First-principles data

ordered AlAs<sub>0.8</sub>Sb<sub>0.2</sub> (space group Cm, No. 8)
functional: MACE-MPA-0 (machine-learned potential)
remark: without LO-TO splitting
highest phonon wavenumber at q = 0 (without LO–TO splitting): 335 cm⁻¹